First-principles data

## CsBr3 (Pnma), (010) surface, 13.1 Å film
HISS results
calculated Eg: 4.0 eV